Calculated properties

[rev-vdW-DF2] an adlayer of TaCp on N-terminated ε-TaN(10-11), 1.12 nm² cell: work function at a coverage of 0.9 per nm² = 3.78 eV, mean atoms-in-molecules (Bader) net charge per adsorbate at 0.9 per square nanometre = 0.73 e, work function at a coverage of 1.8 per nm² = 3.58 eV, mean atoms-in-molecules (Bader) net charge per adsorbate at 1.8 per square nanometre = 0.67 e, work function at a coverage of 2.7 per nm² = 3.64 eV, mean atoms-in-molecules (Bader) net charge per adsorbate at 2.7 per square nanometre = 0.66 e
[r²SCAN] polar o-HfO₂ with 6.25% of the cations replaced by Pr and 1.56% of the O sites left vacant as compensation, zero external stress, random alloy modelled by one Hf₃₀Pr₂O₆₃ SQS (remark: not checked against measurements): bulk modulus (Voigt–Reuss–Hill average) = 204 GPa, isotropic aggregate shear modulus, (GV + GR)/2 = 105 GPa
[ωB97M-V//ωB97X-D3(BJ)] gas-phase reaction e + WFCl → WF + Cl⁺ + 2e (remark: not checked against measurements; includes a large, rough spin-orbit shift; a ground state's spin is unsure): thermochemical threshold at 0 K = 18.05 eV
[transition-state theory on r2SCAN+rVV10] bare Mo(110), reaction ZnEt2 → ZnEt* + Et* (ZnEt2 = diethylzinc) at a full inhibitor layer of (dimethylamino)trimethylsilane (bound by SiMe3(NMe2) → SiC5H14N* + ½ H2; 2.0 per nm²), 1.54 nm² cell, gas at 10 Pa (remark: not checked against measurements; a lower path may exist; from a constrained structure, not a true saddle; the inhibitors move aside, over an unknown barrier; the top may be a constrained point on the way into the layer; with estimated vibrations): base-10 logarithm of the per-site net rate in s⁻¹ at 150 °C, assuming no competing reactions = -0.1, base-10 logarithm of the per-site net rate in s⁻¹ at 250 °C, assuming no competing reactions = 1.0, base-10 logarithm of the per-site net rate in s⁻¹ at 350 °C, assuming no competing reactions = 0.7
[r2SCAN+rVV10] unsupported (110) slab of rutile SnO₂ (space group P42/mnm) containing 8 cation layers, zero adsorbate coverage (remark: not checked against measurements; the k-mesh can miss a band edge): EA (bulk band edge, mean of both faces) = 6.50 eV
[r2SCAN ΔSCF on r2SCAN+rVV10 geometries] bare Si(100) in the p(2×2) buckled-dimer reconstruction, Si atom (bonded to 2 Cl, and to 2 Si of the surface) of intact adsorbed SiCl2, surface coverage 0.85 nm⁻² (remark: its lab check passed, but had no case like this; at best metastable, as a reacted form is lower): EB(Si 2p3/2) (adsorbate-free surface E_vac = 0, calibrated to one experimental line) = 106.10 eV, Si 2p3/2 core-level shift with respect to the substrate line = 1.86 eV, initial-state contribution to the substrate-referenced silicon 2p3/2 binding-energy shift = 1.56 eV, final-state (screening) contribution to the Si 2p3/2 binding energy shift from the substrate line = 0.30 eV
[r2SCAN+rVV10] Pd single atom + V_Se(top) in free-standing 1T-PtSe₂ monolayer, adsorbed state for incidence from below: Bader effective charge of Pd, positive for electron loss = 0.16 e, Pd magnetic moment (Hirshfeld) = 0.00 μ_B, M_tot = 0 μ_B, d_min(Pd–Se) = 2.33 Å, d_min(Pd–Pt) = 2.66 Å
[transition-state theory on RPBE//r2SCAN+rVV10] α-cristobalite SiO2(101) with 4.9 single silanols per nm², reaction O-Sn(NMe2)3* + H → O-Sn(NMe2)2* + HNMe2 (ligand's removal by a hydrogen atom; following O-H* + Sn(NMe2)4 → O-Sn(NMe2)3* + HNMe2; the grafted Sn is bonded to one O of the surface), 1.63 nm² cell (remark: not checked against measurements; a barrierless path may exist; a lower path may exist; the surface has already gained unpaired spins): log10[k(100 °C)/s⁻¹], starting from the adsorbed state = 4.8, log10[k(200 °C)/s⁻¹], starting from the adsorbed state = 6.6, log10[k(300 °C)/s⁻¹], starting from the adsorbed state = 7.8, log10[k(400 °C)/s⁻¹], starting from the adsorbed state = 8.6
[HSE] monoclinic HfO₂, hafnium-site calcium (Ca_Hf), atoms exchanged with reservoirs of the pure elements (remark: a hybrid suits this metal reservoir poorly; not checked against measurements): formation energy with the Fermi level at midgap = 3.71 eV, q minimizing the formation energy E_f(q) at EF = Eg/2 above the VBM = -2 e, formation energy at the VBM for charge state +2 = 6.15 eV, formation energy at the VBM for charge state +1 = 6.21 eV, formation energy at the VBM for charge state 0 = 6.98 eV, formation energy at the VBM for charge state -2 = 9.39 eV
[transition-state theory on PBEsol] lone Mo adatom at a step of Ta(110) whose edge runs along a close-packed row (remark: the same calculation in r2SCAN+rVV10 missed its lab check on barriers): per-path rate constant for adatom hopping on the terrace at 25 °C = 550 s⁻¹, per-path rate constant for adatom hopping on the terrace at 100 °C = 47000 s⁻¹, per-path rate constant for adatom hopping on the terrace at 250 °C = 7.5e+06 s⁻¹, per-path rate constant for adatom hopping on the terrace at 400 °C = 1.2e+08 s⁻¹
[rev-vdW-DF2//r2SCAN+rVV10] amorphous Si₃N₄ surface with 4.3 F atoms and 4.3 NH groups per nm², reaction N-H* + HfCp(NMe2)3 → N-Hf(C5H5)(NMe2)2* + HNMe2 (HfCp(NMe2)3 = (cyclopentadienyl)tris(dimethylamido)hafnium), 1.16 nm² periodic slab model (remark: not checked against measurements; its edge-sharing tetrahedra may be unusually reactive; one patch of a glass that a learned potential made; other bonds change too; the slab has a lower form): E(adsorbed products) − E(separated reactants) = -1.30 eV, overall reaction energy, separated reactants to separated products = -0.52 eV, reaction energy for desorption of the gaseous product = 0.79 eV
[r2SCAN+rVV10//rev-vdW-DF2] the reaction CH3NH2* → CH2NH2* + H* on Si-terminated IrSi(011) (axes b < a < c) (remark: not checked against measurements): reaction energy for separately adsorbed reactants and products = 0.26 eV
[r2SCAN+rVV10] tetragonal (P42/nmc) ZrO2 with Gd on 12.5% of the cation sites and compensating vacancies on 3.12% of the O sites, stress-free, one quasi-random Zr28Gd4O62 cell (remark: this method missed its lab check; the cell is held, and may deform if free): tr(ε^S)/3 (static, relative) = 36.3, smallest eigenvalue of the static εr tensor at zero strain change = 28.9, intermediate principal static dielectric constant (strain-clamped) = 35.1, largest eigenvalue of the static dielectric tensor at fixed strain = 44.8
[r²SCAN] amorphous In-Ga-Zn oxide (In:Ga:Zn = 2:2:1), O atom (bonded to 1 In and 2 Ga; 3.37 Å from the defect) at interstitial H (charge +1; as a hydroxyl; nearest metals In at 2.6 Å, In at 2.8 Å, In at 2.9 Å, In at 3.0 Å and Ga at 3.1 Å) (remark: not checked against measurements; a learned potential made the glass; without the cell's charged background, about 0.2 eV higher per unit of positive charge; with the core hole its sign may differ): initial-state chemical shift of the O 1s binding energy from its mean in the defect-free film = -0.10 eV, initial-state O 1s core-level shift (CLS) from the same atom's binding energy in the pristine structure = 0.03 eV
[PBEsol on r2SCAN geometries] extra Cu atom in densified amorphous SiO₂, energetically preferred site of each cell, arithmetic mean over cells (remark: not checked against measurements; the glass is a bond-switching model): (2+/1+) charge transition level above the VBM = 0.11 eV, (1+/1−) charge transition level above the VBM = 3.77 eV
[vdW-DF2] GaMe3 adsorbed on Ir(111), with a quarter layer of O in fcc hollows (2×2), coverage 0.98 per nm², reacted: split into GaCH3 (on Ir) and 2 × CH3 (on Ir), 2 Ga-C bonds opened (remark: not checked against measurements; other products may be lower): energy change on reactive adsorption of the gas-phase molecule (negative if exothermic) = -2.03 eV
[ωB97M-V//ωB97X-D3(BJ)] gas-phase reaction Hf(N(CH3)2)3Cp + Si(NH2)4 → Hf(NHSi(NH2)3)(N(CH3)2)3 + CpH, second reactant: a molecular model of an amino group; surface modeled: silicon nitride (remark: not checked against measurements; another of the model's groups binds in the highest saddle, which may lie too low): ΔH‡(298 K) relative to separated reactants on the singlet surface = 70.3 kJ mol⁻¹
[r2SCAN + harmonic transition-state theory] Ni1 Si1 in Pnma, Heᵢ diffusion, He displaces a lattice Si atom and takes its site en route, slowest direction [100] (remark: not checked against measurements; most of the impurity would be trapped at vacancies, so a measured diffusivity would be lower): log10 diffusivity (m²/s, T = 100 °C) = -19.5, log10 diffusivity (m²/s, T = 400 °C) = -13.5, log10 diffusivity (m²/s, T = 800 °C) = -10.7, diffusion activation energy Q (from the slope of the Arrhenius plot at 400 °C) = 1.00 eV, base-10 logarithm of the Arrhenius prefactor for diffusion in m²/s at 400 °C = -6.0
[r2SCAN on r2SCAN+rVV10 cells] amorphous La2Si2O7 (remark: a learned potential made the glass): static dielectric constant = 13.55, electronic dielectric constant = 3.24
[ωB97M-V//ωB97X-D3(BJ)] gaseous As(OH)2, name: dihydroxoarsenic: As 4p AO contribution to the excess-electron MO (optimized anion) = 91 %, O 2p AO contribution to the excess-electron MO (optimized anion) = 5 %, RMS radius of the excess-electron orbital in the relaxed anion = 1.8 Å
[r²SCAN] amorphous Ga2O3, O atom (bonded to 3 Ga; 3.07 Å from the defect) at an O vacancy holding one H (charge -1; as H on metal; the missing O was bonded to 4 Ga; nearest metals Ga at 1.9 Å, Ga at 2.1 Å, Ga at 2.2 Å, Ga at 2.3 Å and Ga at 3.2 Å) (remark: such values missed their lab check; a learned potential made the glass; metals trap two of the electrons, and in HSE06 such forms are almost never as stable as charge +1): ¹⁷O quadrupole coupling constant (C_Q) = 4.48 MHz, η (EFG) = 0.45
[ωB97M-V//PBE0-D3(BJ)] gas-phase reaction [RhCl(cod)]2 → 2 RhCl(cod), cod: 1,5-cyclooctadiene (remark: not checked against measurements): dissociation enthalpy (T = 298 K) = 235.1 kJ mol⁻¹, reaction Gibbs energy, ΔrG, at T = 298 K and p = 1 bar = 171 kJ mol⁻¹, reaction Gibbs energy, ΔrG, at T = 500 K and p = 1 bar = 126 kJ mol⁻¹, reaction Gibbs energy, ΔrG, at T = 700 K and p = 1 bar = 81 kJ mol⁻¹
[PBEsol ΔSCF on HSE06 geometries] amorphous HfO₂ on an amorphous In₂O₃ substrate, mean line of the regular In atoms inside the amorphous In2O3 in a stack (remark: one small model of the interface): In 3d binding energy relative to gas-phase InCl₃ (solid referenced to the valence band maximum of amorphous In₂O₃, gas to the vacuum level) = -10.33 eV
[PBEsol on r2SCAN geometries] AlN in P63mc, P on N's site at the prismatic stacking fault on (11-20), with a shift of 1/2[1-101], charge 0 (remark: not checked against measurements): segregation energy at the site closest to the fault plane (negative = bound) = -0.582 eV
[r2SCAN+rVV10] a-Al₂O₃ with OH coverage of 7.2 nm⁻², F atom (bonded to C; one of 6 alike) of intact adsorbed hexafluoroacetylacetone (enol), surface coverage 0.90 nm⁻² (remark: one small patch, and a learned potential made the glass; the surface is metastable, as it has a lower form): F–C bond length = 1.33 Å, vertical position with respect to the top non-H surface atom prior to adsorption = 2.9 Å
[RPBE on rescaled PBEsol geometries] Ru in P6₃/mmc, Si solute atom at the (0001) surface, unreconstructed vicinal (01-19) surface, close-packed A-type step (square microfacet), alternating A and B steps, average terrace width 10.5 Å, one Si per 8.1 Å of step length (remark: not checked against measurements): terrace-to-step segregation energy (lowest-energy site on each, positive for enrichment at steps) = 0.35 eV, change in step formation energy per unit length when Si moves from a terrace site to a step site = -42 meV/Å, log10 of the step-to-terrace site occupancy ratio (most stable site of each, dilute Boltzmann estimate at 25 °C) = 5.9, log10 of the step-to-terrace site occupancy ratio (most stable site of each, dilute Boltzmann estimate at 200 °C) = 3.7, log10 of the step-to-terrace site occupancy ratio (most stable site of each, dilute Boltzmann estimate at 400 °C) = 2.6
[PBE0-D3(BJ)] gaseous MgCp2(NH2Me): minimum Mg-C distance from the central atom to a ligand = 2.305 Å, largest Mg-C separation between central Mg and a ligand C = 3.324 Å, distance from the central Mg to the ligand N atom = 2.125 Å, intrinsic atomic orbital charge on the central Mg = 1.69 e, atoms-in-molecules (AIM) charge of the central Mg atom = 1.70 e
[HSE06 on r2SCAN+rVV10 geometries] TiO₂ in the rutile structure, (100) film at +3% biaxial strain, space group Pnn2 (remark: not checked against measurements): theoretical band gap = 3.51 eV
[LAK on r2SCAN geometries] amorphous InGaZnO4 of low density (5.24 g/cm³), In atom (bonded to 5 O at 2.09 to 2.35 Å), defect-free, quenched sample 7 (remark: such values missed their lab check, which had only other elements; a learned potential made the glass; the sign means little, as η is near 1): ¹¹⁵In nuclear quadrupole coupling constant (C_Q) = -224 MHz
[r2SCAN + a Boltzmann size-effect model] Co2 Si2 Y1 in I4/mmm, monocrystalline with (110) top facet, current flow along [1-10], zero surface specularity (remark: not checked against measurements; its bulk resistivity comes from a calculation that missed its lab check): resistivity of a 5 nm wide square wire at 295 K = 51.5 μΩ cm, resistivity of a 10 nm wide square wire at 295 K = 34.0 μΩ cm, resistivity of a 20 nm wide square wire at 295 K = 25.0 μΩ cm
[binary-encounter-Bethe (BEB) theory on Hartree-Fock orbitals with an ωB97M-V threshold] gaseous SiH2(OEt), name: ethoxodihydridosilicon (remark: not checked against measurements): maximum of the total ionization cross section σ_ion(E) for electron collisions = 10.5 Å², electron energy at the peak of the ionisation cross section = 74 eV
[r²SCAN] W_Ga with added F near the a-Al₂O₃/a-InGaZnO₄ interface, within non-crystalline InGaZnO₄, 6.7 Å from interface no. 1 (remark: one site in one model; includes a wider rearrangement of the stack; not checked against measurements): binding energy (positive if bound) relative to interstitial F 6.3 Å into the amorphous InGaZnO₄, Fermi level at the VBM of amorphous InGaZnO₄ = -0.29 eV, energy to release F to an interstitial site 6.3 Å into amorphous InGaZnO₄, Fermi level at mid-gap of amorphous InGaZnO₄ = 0.49 eV, binding energy (positive if bound) relative to interstitial F 6.3 Å into the amorphous InGaZnO₄, Fermi level at the CBM of amorphous InGaZnO₄ = 0.49 eV